Computed values

H-covered Si(001)-2×1, strained by +1.5% in its plane, reaction Ge (second layer) + Si (top layer) → Ge (top layer) + Si (second layer) (direct exchange between the top two layers; the two bonded atoms swap places directly, with no adatom or vacancy to help), in-plane supercell area 2.44 nm²; transition-state theory on r2SCAN+rVV10 (remark: not checked against measurements; a bare dimer is flat rather than buckled in some state; on this stretched face a flat dimer may be lower); log10 of the rate constant of crossing the barrier in s⁻¹ (400 °C) -12.6; log10 of the rate constant of crossing the barrier in s⁻¹ (600 °C) -6.4; log10 of the rate constant of crossing the barrier in s⁻¹ (800 °C) -2.4; log10 of the rate constant of crossing the barrier in s⁻¹ (1000 °C) 0.2